First-principles data

According to MS0, a (100)-oriented Ni<sub>2</sub>MnGa surface in I4/mmm, No. 139 (7.5 Å film) (remark: doubtful: it includes the strain energy of another functional's geometry) has a surface energy of 2.0 J m⁻².
At the MACE-MPA-0 (machine-learned potential) level, Ti<sub>2</sub>WRu in P4/mmm, No. 123 shows a formation energy from the elements of -0.4 eV per atom.